Q: What does r²SCAN with semicore states give for an O atom (bonded to 3 In at 2.07 to 2.16 Å) in amorphous indium gallium zinc oxide with an atomic ratio of In:Ga:Zn = 4:2:3 (defect-free, melt-quenched sample 6) (remark: such values missed their lab check; a learned potential made the glass)?
A: The ¹⁷O NMR quadrupolar coupling parameter C_Q is 4.99 MHz.

Task: estimate the HSE06 on r²SCAN geometries result for an O atom (neighbours Ga at 1.82 Å (which has 5 O), Ga at 1.84 Å (4 O), Ga at 1.89 Å (4 O); 3.07 Å from the defect) at an O vacancy (charge +2; the missing O was bonded to 3 Ga; nearest metals Ga at 2.2 Å, Ga at 2.4 Å, Ga at 2.7 Å, Ga at 3.4 Å and Ga at 3.5 Å) in amorphous Ga2O3 (remark: such values missed their lab check; a learned potential made the glass).
Answer: ¹⁷O NMR quadrupolar coupling parameter C_Q 5.22 MHz and EFG tensor asymmetry 0.62

Q: What does r2SCAN meta-GGA give for an O atom (bonded to 2 Ga and 1 Zn; 2.94 Å from the defect) at an O vacancy holding two H (charge +2; as one H on metal and a hydroxyl; the missing O was bonded to 1 Ga and 3 Zn; nearest metals Ga at 1.8 Å, Zn at 2.1 Å, Zn at 2.3 Å, Zn at 2.8 Å and Zn at 3.3 Å) in amorphous indium gallium zinc oxide with an atomic ratio of In:Ga:Zn = 1:3:6 (remark: such values missed their lab check; a learned potential made the glass; the structure isn't a minimum in HSE06)?
A: The ¹⁷O NMR quadrupolar coupling parameter C_Q is -4.92 MHz and the EFG tensor asymmetry is 0.79.

Task: estimate the LAK on r²SCAN geometries result for an O atom (bonded to 1 In, 1 Ga and 2 Zn at 1.96 to 2.28 Å) in amorphous In-Ga-Zn oxide (In:Ga:Zn = 1:1:2) (defect-free, quenched sample 6) (remark: such values missed their lab check; a learned potential made the glass).
Answer: ¹⁷O NMR quadrupolar coupling parameter C_Q -2.54 MHz

Task: estimate the LAK on r²SCAN geometries result for an O atom (bonded to 2 In, 1 Ga and 1 Zn; 2.67 Å from the defect) at an O vacancy holding one H (charge +1; as H on metal; the missing O was bonded to 2 Ga and 1 Zn; nearest metals Zn at 2.0 Å, Ga at 2.5 Å, Ga at 3.3 Å, In at 3.6 Å and In at 3.7 Å) in InGaZnO$_{4}$ (amorphous, low density, 4.75 g/cm³) (remark: such values missed their lab check; a learned potential made the glass; includes a lasting rearrangement of the glass).
Answer: ¹⁷O NMR quadrupolar coupling parameter C_Q -3.06 MHz

Task: estimate the LAK on r²SCAN geometries result for an O atom (bonded to 2 In and 2 Zn; 3.75 Å from the defect) at an O vacancy holding two H (charge +2; as one H on metal and a hydroxyl; the missing O was bonded to 4 In; nearest metals In at 1.9 Å, In at 2.2 Å, In at 2.3 Å, In at 2.3 Å and Zn at 3.5 Å) in amorphous oxide of In and Zn in the atomic ratio 1:1 (remark: such values missed their lab check; a learned potential made the glass).
Answer: ¹⁷O NMR quadrupolar coupling parameter C_Q 3.39 MHz

Task: estimate the r²SCAN with semicore states result for an O atom (bonded to 2 In and 1 Ga at 1.79 to 2.21 Å) in amorphous indium gallium zinc oxide with an atomic ratio of In:Ga:Zn = 1:2:1 (defect-free, melt-quenched sample 3) (remark: such values missed their lab check; a learned potential made the glass).
Answer: ¹⁷O NMR quadrupolar coupling parameter C_Q 3.96 MHz

Task: estimate the LAK on r²SCAN geometries result for an O atom (bonded to 1 In, 1 Ga and 2 Zn; 2.85 Å from the defect) at interstitial H (charge -1; as H on metal; nearest metals Zn at 1.8 Å, In at 1.9 Å, In at 2.8 Å, Zn at 3.1 Å and Ga at 3.3 Å) in amorphous indium gallium zinc oxide with an atomic ratio of In:Ga:Zn = 3:1:2 (remark: such values missed their lab check; a learned potential made the glass; usually not the lowest form at this charge).
Answer: ¹⁷O NMR quadrupolar coupling parameter C_Q 2.68 MHz

Q: What does LAK on r²SCAN geometries give for an O atom (bonded to 2 In and 2 Zn; 3.51 Å from the defect) at an O vacancy holding one H (charge +1; as H on metal; the missing O was bonded to 2 In and 2 Zn; nearest metals Zn at 2.0 Å, Zn at 2.1 Å, In at 2.1 Å, In at 2.4 Å and Zn at 3.4 Å) in amorphous oxide of In and Zn in the atomic ratio 1:2 (remark: such values missed their lab check; a learned potential made the glass)?
A: The ¹⁷O NMR quadrupolar coupling parameter C_Q is 1.91 MHz.

Q: What does r2SCAN meta-GGA give for an O atom (bonded to 1 In and 3 Zn; 3.93 Å from the defect) at interstitial H (charge -1; as H on metal; nearest metals Zn at 1.7 Å, Zn at 1.8 Å, Zn at 2.7 Å, Zn at 3.1 Å and Zn at 3.2 Å) in amorphous indium gallium zinc oxide with an atomic ratio of In:Ga:Zn = 5:1:6 (remark: such values missed their lab check; a learned potential made the glass; usually not the lowest form at this charge)?
A: The ¹⁷O NMR quadrupolar coupling parameter C_Q is -2.04 MHz and the EFG tensor asymmetry is 0.52.

Q: What does r2SCAN meta-GGA give for an O atom (bonded to 1 In and 3 Zn; 3.60 Å from the defect) at an O vacancy holding one H (charge -1; as H on metal; the missing O was bonded to 2 In and 2 Zn; nearest metals Ga at 1.6 Å, In at 1.6 Å, Zn at 2.1 Å, Ga at 3.2 Å and Zn at 3.4 Å) in amorphous indium gallium zinc oxide with an atomic ratio of In:Ga:Zn = 3:1:1 (remark: such values missed their lab check; a learned potential made the glass; it may ionize in a larger cell; metals trap two of the electrons, and in HSE06 such forms are almost never as stable as charge +1; the sign means little, as η is near 1)?
A: The ¹⁷O NMR quadrupolar coupling parameter C_Q is -0.91 MHz and the EFG tensor asymmetry is 0.98.

Task: estimate the r2SCAN meta-GGA result for an O atom (bonded to 2 Ga and 1 Zn at 1.82 to 1.99 Å) in amorphous indium gallium zinc oxide with an atomic ratio of In:Ga:Zn = 1:3:2 (defect-free, melt-quenched sample 5) (remark: such values missed their lab check; a learned potential made the glass).
Answer: ¹⁷O NMR quadrupolar coupling parameter C_Q 4.47 MHz and EFG tensor asymmetry 0.87

Task: estimate the HSE06 on r²SCAN geometries result for an O atom (bonded to 3 In and 1 Zn; to 3 In and 1 Ga without the defect; 2.46 Å from the defect) at interstitial H (charge -1; as H on metal; nearest metals Ga at 1.5 Å, In at 2.3 Å, In at 2.9 Å, In at 3.1 Å and In at 3.3 Å) in amorphous indium gallium zinc oxide with an atomic ratio of In:Ga:Zn = 2:1:1 (remark: such values missed their lab check; a learned potential made the glass; usually not the lowest form at this charge; includes a lasting rearrangement of the glass).
Answer: ¹⁷O NMR quadrupolar coupling parameter C_Q 2.81 MHz

Task: estimate the HSE06 on r²SCAN geometries result for an O atom (bonded to 1 In, 1 Ga and 2 Zn; 3.51 Å from the defect) at an O vacancy (charge +2; the missing O was bonded to 2 In and 1 Zn; nearest metals In at 2.1 Å, In at 2.4 Å, Zn at 2.7 Å, Ga at 3.1 Å and Zn at 3.4 Å) in amorphous indium gallium zinc oxide with an atomic ratio of In:Ga:Zn = 2:1:2 (remark: such values missed their lab check; a learned potential made the glass).
Answer: ¹⁷O NMR quadrupolar coupling parameter C_Q -1.52 MHz

Task: estimate the HSE06 on r²SCAN geometries result for an O atom (bonded to 1 In and 3 Zn; 2.82 Å from the defect) at an O vacancy holding two H (charge +2; as one H on metal and a hydroxyl; the missing O was bonded to 1 In and 3 Zn; nearest metals Zn at 2.0 Å, Zn at 2.3 Å, Zn at 2.4 Å, In at 2.4 Å and Zn at 3.2 Å) in amorphous oxide of In and Zn in the atomic ratio 1:3 (remark: such values missed their lab check; a learned potential made the glass).
Answer: ¹⁷O NMR quadrupolar coupling parameter C_Q 1.76 MHz

Q: What does r²SCAN with semicore states give for an O atom (bonded to 4 Zn at 1.94 to 2.27 Å) in amorphous indium gallium zinc oxide with an atomic ratio of In:Ga:Zn = 1:1:4 (defect-free, melt-quenched sample 3) (remark: such values missed their lab check; a learned potential made the glass; the sign means little, as η is near 1)?
A: The ¹⁷O NMR quadrupolar coupling parameter C_Q is 2.34 MHz.

Task: estimate the r²SCAN with semicore states result for an O atom (bonded to 4 In at 2.18 to 2.31 Å) (the higher in coupling of 2 such) in amorphous oxide of In and Ga in the atomic ratio 3:1 (defect-free, melt-quenched sample 2) (remark: such values missed their lab check; a learned potential made the glass).
Answer: ¹⁷O NMR quadrupolar coupling parameter C_Q -2.60 MHz

Task: estimate the HSE06 on r²SCAN geometries result for an O atom (bonded to 1 In and 2 Ga at 1.85 to 2.16 Å) in amorphous indium gallium zinc oxide with an atomic ratio of In:Ga:Zn = 3:2:1 (defect-free, melt-quenched sample 2) (remark: such values missed their lab check; a learned potential made the glass).
Answer: ¹⁷O NMR quadrupolar coupling parameter C_Q -4.84 MHz

Task: estimate the LAK on r²SCAN geometries result for an O atom (bonded to 1 In and 2 Ga; 3.16 Å from the defect) at interstitial H (charge -1; as H on metal; nearest metals In at 1.9 Å, In at 2.0 Å, Ga at 2.6 Å, In at 2.9 Å and Ga at 3.4 Å) in amorphous In-Ga oxide (In:Ga = 1:1) (remark: such values missed their lab check; a learned potential made the glass; usually not the lowest form at this charge; includes a lasting rearrangement of the glass).
Answer: ¹⁷O NMR quadrupolar coupling parameter C_Q 4.87 MHz

Q: What does HSE06 on r²SCAN geometries give for an O atom (bonded to 3 Ga; 3.90 Å from the defect) at interstitial H (charge +1; as a hydroxyl; nearest metals Ga at 2.5 Å, Ga at 2.5 Å, Ga at 2.7 Å, Ga at 3.3 Å and Ga at 3.5 Å) in amorphous In-Ga oxide (In:Ga = 1:2) (remark: such values missed their lab check; a learned potential made the glass)?
A: The ¹⁷O NMR quadrupolar coupling parameter C_Q is 4.94 MHz.

Q: What does HSE06 on r²SCAN geometries give for an O atom (bonded to 3 In and 1 Ga; 3.43 Å from the defect) at interstitial H (charge +1; as a hydroxyl; nearest metals In at 2.6 Å, In at 2.6 Å, In at 2.9 Å, In at 3.2 Å and Ga at 3.4 Å) in amorphous oxide of In and Ga in the atomic ratio 2:1 (remark: such values missed their lab check; a learned potential made the glass)?
A: The ¹⁷O NMR quadrupolar coupling parameter C_Q is -2.47 MHz.

Task: estimate the LAK on r²SCAN geometries result for an O atom (bonded to 1 Ga and 3 Zn; 2.61 Å from the defect) at an O vacancy (charge 0; the missing O was bonded to 1 Ga and 3 Zn; nearest metals Zn at 1.3 Å, Zn at 1.6 Å, Zn at 1.8 Å, Ga at 2.3 Å and Zn at 3.3 Å) in amorphous oxide of Ga and Zn in the atomic ratio 1:5 (remark: such values missed their lab check; a learned potential made the glass).
Answer: ¹⁷O NMR quadrupolar coupling parameter C_Q -3.00 MHz